Simulation summary

At the DFT-r2SCAN level, a Zn atom (bonded to 5 O; 3.71 Å from the defect) at an O vacancy holding one H (charge -1; as H on metal; the missing O was bonded to 1 Ga and 2 Zn; nearest metals Ga at 1.5 Å, Zn at 1.7 Å, Zn at 1.8 Å, Zn at 2.7 Å and Ga at 3.3 Å) in a-InGaZnO (In:Ga:Zn = 1:3:6) (remark: such values missed their lab check; a learned potential made the glass; metals trap two of the electrons, and in HSE06 such forms are almost never as stable as charge +1) shows a quadrupole coupling C_Q of ⁶⁷Zn of -6.0 MHz and a field-gradient asymmetry η of 0.70.

At the harmonic transition-state theory on rev-vdW-DF2 level, the reaction Ni(CH3N(CH3)CH2CHN(CH3)CH3)* → Ni* + CH3N(CH3)CH2CHN(CH3)CH3* on Ni-terminated δ-Ni2Si(100) (axes b < a < c) (remark: this method missed its lab check on barriers) shows a log10 of the forward rate constant in s⁻¹ (200 °C) of 5.4, a log10 of the forward rate constant in s⁻¹ (300 °C) of 6.8, a log10 of the forward rate constant in s⁻¹ (400 °C) of 7.7 and a log10 of the backward rate constant in s⁻¹ (300 °C, per site at unit coverages) of 7.9.

At the PBEsol on rescaled r²SCAN geometries level, F trapped at a vacancy of Al in AuAl2 in Fm-3m (F next to 1 Al, including the vacancy's formation, F taken from F2 gas, removed Al referred to the pure element) (remark: not checked against measurements; it has a very soft mode at the vacancy, so its vibrations are rough) shows a solution energy (with zero-point energy from r2SCAN) of -0.59 eV.

At the LAK on r²SCAN geometries level, an O atom (bonded to 1 In, 1 Ga and 2 Zn; 2.86 Å from the defect) at interstitial H (charge +1; as a hydroxyl; nearest metals Zn at 2.4 Å, Ga at 2.5 Å, Ga at 2.5 Å, In at 2.6 Å and In at 3.0 Å) in a-InGaZnO₄ at a low density of 5.53 g/cm³ (remark: such values missed their lab check; a learned potential made the glass) shows a quadrupole coupling C_Q of ¹⁷O of -3.29 MHz.

At the BEEF-vdW on rescaled rev-vdW-DF2 geometries level, Sb in place of one Co atom in the top plane of the ferromagnetic Co(0001) surface (remark: the same calculation in rev-vdW-DF2 missed its lab check on pure metals) shows a substitution energy (Sb taken from gaseous SbH3 minus 3/2 H2, Co returned to ferromagnetic solid Co) of -2.63 eV and a segregation energy (from the like site 4.0 Å deep, negative if this site is favored) of -2.07 eV.

According to r²SCAN+rVV10//rev-vdW-DF2, SiBrI_ads → SiBr_ads + I_ads on silicon-terminated NbSi₂(10-12) (remark: not checked against measurements) has a reaction energy (each species adsorbed separately) of -1.12 eV.

According to HSE06 on r²SCAN geometries, a Ga atom (bonded to 4 O; 3.21 Å from the defect) at an O vacancy (charge +2; the missing O was bonded to 4 Ga; nearest metals Ga at 1.9 Å, Ga at 2.1 Å, Ga at 2.4 Å, Ga at 2.6 Å and Ga at 3.1 Å) in Ga₂O₃ in the amorphous state (remark: such values missed their lab check; a learned potential made the glass) has a quadrupole coupling C_Q of ⁷¹Ga of 13.4 MHz.

At the HSE06 on r²SCAN geometries level, an In atom (bonded to 5 O; to 6 O without the defect; 2.44 Å from the defect) at an O vacancy (charge +2; the missing O was bonded to 3 In and 1 Zn; nearest metals In at 2.4 Å, In at 2.4 Å, In at 2.5 Å, Zn at 2.5 Å and Zn at 3.2 Å) in amorphous In-Ga-Zn oxide (In:Ga:Zn = 4:1:1) (remark: such values missed their lab check, which had only other elements; a learned potential made the glass) shows a quadrupole coupling C_Q of ¹¹⁵In of -109 MHz.

At the r²SCAN+rVV10 level, bare buckled-dimer Si(100), p(2×2) cell, following HF adsorption to 6.8 × 10¹⁴ molecules cm⁻² (in-plane supercell area: 1.18 nm2) (remark: a rebuilt layer, which a real surface needn't reach) shows a number of broken back bonds in the cell of 6.

At the optB88-vdW//r²SCAN+rVV10 level, the reaction [C4H7O2]* + MoO2Cl2 → Cl* + [C4H7O2]MoO2Cl at a full inhibitor layer of butanoic acid (bound by nPrCOOH + OH* → C4H7O2* + H2O; 3.4 per nm²), less one molecule per cell, on amorphous SiO₂ film surface with an areal OH density of 4.1/nm² (1.45 nm² periodic slab model) (remark: not checked against measurements; one patch of a glass that a learned potential made; the separated products may be too high; the slab has a lower form) shows a reaction energy (from the separated reactants to the separated products) of 0.89 eV.

At the LDA on PBEsol geometries level, randomly placed Cl atoms on N sites in TaN in Fm-3m (5.8 per 100 lattice sites, or 12% of the N sites) (remark: the perfect host distorts too; the lattice partly rebuilt itself on relaxing; a cell changed shape, which a film might not allow) shows a density of states at the Fermi level of 0.31 states/(eV atom).

At the HSE06 on r²SCAN+rVV10 geometries level, polar Pca2₁ Hf₀.₅Zr₀.₅O₂ containing Y on 6.25% of cation sites together with compensating O-site vacancies on 1.56% of O sites ((111) thin film under +2% biaxial strain, one quasirandom Hf₁₅Zr₁₅Y₂O₆₃ supercell) (remark: not checked against measurements) shows a calculated band gap (counting any defect levels) of 5.0 eV.

At the binary-encounter-Bethe (BEB) theory on Hartree-Fock orbitals with an ωB97M-V threshold level, gaseous ICl2 (name: iodine dichloride) (remark: not checked against measurements; its ionization threshold is unsure) shows a peak total electron-impact ionization cross section of 10.9 Å² and an electron energy at the peak of the ionization cross section of 66 eV.

According to DFT-r2SCAN, the V_Ti–Hᵢ center in anatase (TiO₂) (charge -3, C1 symmetry, local vibrational mode: the 2nd highest of 2, a bend or wag of H across its bond to O) has an isotope shift of the harmonic wavenumber (¹⁸O in place of ¹⁶O at an O 0.99 Å from the defect's H) of -3.8 cm-1.

According to r²SCAN+rVV10, Hf₀.₅Zr₀.₅O₂ + 18.8 at.% Y (cation basis), orthorhombic Pbca, antipolar, with 4.69% of O sites empty to balance the dopant charge (no applied stress, one SQS realization with cell contents Hf₁₃Zr₁₃Y₆O₆₁) (remark: the antipolar phase is strongly distorted; a more distorted form of the stress-free antipolar phase is lower) has a mean Bader charge of Y of 2.25 e, a mean Bader charge of Hf of 2.72 e, a mean Bader charge of Zr of 2.69 e and a mean Bader charge of O of -1.37 e.

At the ωB97M-V//ωB97X-D3(BJ) level, the reaction SiH₂FBr(g) → SiH₂F(g) + Br(g) (remark: not checked against measurements) shows a bond dissociation energy at 0 K of 4.12 eV.

At the HSE06 ΔSCF on r²SCAN geometries level, an O atom (of a hydroxyl; neighbours In at 2.08 Å (which has 6 O), In at 2.18 Å (5 O), Zn at 2.27 Å (5 O); H at 1.010 Å; 1.01 Å from the defect) at interstitial H (charge +1; as a hydroxyl; nearest metals Zn at 2.5 Å, Zn at 2.5 Å, In at 2.5 Å, Ga at 2.8 Å and Ga at 2.8 Å) in amorphous In-Ga-Zn oxide (In:Ga:Zn = 4:2:3) (remark: a learned potential made the glass; without the cell's charged background, about 0.2 eV higher per unit of positive charge) shows a core-level O 1s binding-energy shift (relative to its element's mean in the defect-free film) of 0.80 eV.

At the r²SCAN+rVV10 level, the reaction Mo(CO)6 → Mo(CO)5* + CO* at a full inhibitor layer of ethanethiol (bound by EtSH → C2H5S* + ½ H2; 5.9 per nm²), less one molecule per cell, on clean Mo(110) (1.54 nm² periodic slab model) (remark: not checked against measurements; from a constrained structure, not a true saddle; the inhibitors move aside, over an unknown barrier; the top may be a constrained point on the way into the layer) shows a transition-state energy (relative to the separated reactants) of 1.10 eV and a shift of the transition-state energy by the inhibitor (inhibited less uninhibited surface, each at its best site) of 6.41 eV.

At the LAK on r²SCAN geometries level, bulk SiGe (F-43m) in which 3.7% of the germanium sites are occupied by indium (impurity density 8.7×10²⁰ cm⁻³) (ordered-alloy model without spin-orbit coupling, periodic arrangement of neutral dopant atoms, undoped bulk r2SCAN cell dimensions) (remark: the same calculation in HSE06 missed its lab check) shows an optical effective mass of the holes of 0.351 m_e and a unscreened plasma energy of 1.85 eV.

According to scalar-relativistic r²SCAN, the isolated neutral Hg–Hg diatomic system (lowest-energy state found, separate α and β spatial orbitals) has an expectation value of S² (1 Å apart) of 2.01, an expectation value of S² (1.1 Å apart) of 2.01, an expectation value of S² (1.2 Å apart) of 2.01, an expectation value of S² (1.3 Å apart) of 2.01, an expectation value of S² (1.4 Å apart) of 2.01 and an expectation value of S² (1.5 Å apart) of 2.01.

According to RPBE//r²SCAN+rVV10, the reaction Cl* + H* → HCl(g) (recombinative desorption) at the two atoms of one dimer (Si-Cl and Si-H) on otherwise clean Si(001)-(2×1) with one subsurface Sb atom directly below the reaction site (2.36 nm² simulation cell) (remark: r2SCAN+rVV10 missed its lab check on barriers; a lower path may exist; no saddle was found) has an activation barrier of 2.33 eV.

At the r²SCAN with semicore states level, a Zn atom (bonded to 4 O at 1.93 to 2.20 Å) in amorphous gallium zinc oxide with an atomic Ga:Zn ratio of 1:1 (non-defective cell, melt-quench realization 2) (remark: such values missed their lab check; a learned potential made the glass) shows a quadrupole coupling C_Q of ⁶⁷Zn of 25.1 MHz.

At the DFT-r2SCAN level, Ti on Al's site in a stack of amorphous Al2O3 between Mo(110) electrodes with 6.2 more O per nm² (2.3 Å from the electrode's outer plane at interface 1, at a site bonded to 5 O, 8.9×10¹³ per cm²) (remark: one site in one model; includes another atom's leaving its site) shows a number of Bader electrons that the electrode gains from the defect of 0.25, a length of the Ti atom's shortest bond, to O of 1.87 Å and a Bader charge of the Ti atom of 1.94 e.

According to HSE06 on r²SCAN geometries, a Zn atom (bonded to 4 O; to 5 O without the defect; 2.75 Å from the defect) at an O vacancy holding one H (charge -1; as H on metal; the missing O was bonded to 1 In and 3 Zn; nearest metals In at 1.4 Å, Zn at 1.8 Å, Zn at 2.1 Å, Zn at 2.7 Å and Zn at 3.3 Å) in amorphous indium zinc oxide with an atomic In:Zn ratio of 1:3 (remark: such values missed their lab check; a learned potential made the glass; it may ionize in a larger cell; metals trap two of the electrons, and in HSE06 such forms are almost never as stable as charge +1; the sign means little, as η is near 1) has a quadrupole coupling C_Q of ⁶⁷Zn of -21.6 MHz.

According to r²SCAN+rVV10, O-deficient orthorhombic Pca2_1 HfO₂ with uncompensated vacancies on 1.56% of the O sites (lattice-matched to the (111) plane of the polar phase at +2% biaxial strain, in its own lowest-energy orientation, Hf₃₂O₆₃ supercell) has an effective coordination number of Hf of 6.6, a mean bond length of Hf of 2.140 Å, an effective coordination number of O of 3.4 and a mean bond length of O of 2.140 Å.

According to ωB97M-V/SMD//B3LYP-D4, the aqueous cleavage of the B-F bond of [B(OH)F2-F]⁻ by water (helped by HF) (3 further explicit waters, etchant at 1 mol/L, dissociative path) (remark: this method missed its lab check; the change with temperature is unreliable; rough, as its top isn't a saddle) has a Gibbs energy barrier at 80 °C (largest rise from the reactants or any minimum reached first) of 93.3 kJ/mol and a log10 of the Eyring rate per bond in s⁻¹ (80 °C, 1 mol/L of etchant) of -0.9.

At the DFT-PBEsol level, a single Ru vacancy at the mixed Al/Ru-terminated Ru₂Al₃(110) surface (Os₂Al₃ type) (ideal, unreconstructed surface) (remark: the same calculation in r2SCAN missed its lab check on pure metals' adatoms; this ideal face wouldn't be stable in equilibrium; uses lower magnetic states in which it wasn't relaxed) shows a migration barrier (along [-110]) of 1.83 eV and an activation energy of diffusion, formation plus migration (along [-110], stoichiometric crystal at 300 °C) of 2.26 eV.

At the harmonic transition-state theory on RPBE//rev-vdW-DF2 level, the decomposition of CH₃NCCH₂* to CH₃NCCH* and H* on the Sc/Si-terminated (010) surface of ScSi indexed with c < a < b shows a log10 of the forward rate constant in s⁻¹ (200 °C) of 5.4, a log10 of the forward rate constant in s⁻¹ (300 °C) of 6.8, a log10 of the forward rate constant in s⁻¹ (400 °C) of 7.8, a log10 of the backward rate constant in s⁻¹ (300 °C, per site at unit coverages) of 4.0 and a log10 of the reaction probability per collision from the gas (300 °C) of 0.0.

According to DFT-PBEsol, ZrO₂ + 6.25 at.% Lu (cation basis), orthorhombic Pbca, antipolar, with 1.56% of O sites empty to balance the dopant charge (no applied stress, one SQS realization with cell contents Zr₃₀Lu₂O₆₃) (remark: not checked against measurements) has a shortest edge of the pseudocubic cell of 5.033 Å, a middle edge of the pseudocubic cell of 5.095 Å and a longest edge of the pseudocubic cell of 5.253 Å.

According to r²SCAN-D4//ωB97X-D3(BJ), the gas-phase dissociative electron attachment e⁻ + SiH3(NsBu2) → SiH2(NsBu2)⁻ + H (remark: not checked against measurements) has a thermochemical threshold energy at 0 K of 2.52 eV.

At the LAK + Landauer transport level, the bcc Mo(110) / Ti-terminated Mn5Si3-type Ti5Si3(10-10) junction (stack order bottom → top, 11:2 coincidence-lattice match, strained by at most 1.1%, twist angle 8° between consecutive crystals' close-packed rows) (remark: the same calculation in r2SCAN missed its lab check on sharp joins of pure metals; an idealized interface) shows a specific resistance of 3.22 fΩ m², a mean electron reflection probability (incident from the lower Mo) of 83.5 %, a mean electron reflection probability (incident from the upper Ti5Si3) of 34.8 % and a Landauer conductance per area of 0.1839 ×10¹⁵ S/m².

According to r²SCAN+rVV10, one H atom on free-standing monolayer h-BN with a divacancy (position: landing site) has a distance from the sheet's mid-plane of 0.13 Å, a Bader charge of H of 0.46 e, a magnetic moment in the PAW sphere of H of 0.00 μB, a shortest distance from the guest H to the sheet's N of 1.01 Å, a largest displacement of an atom of the sheet of 0.66 Å and a net spin moment of 1 μB.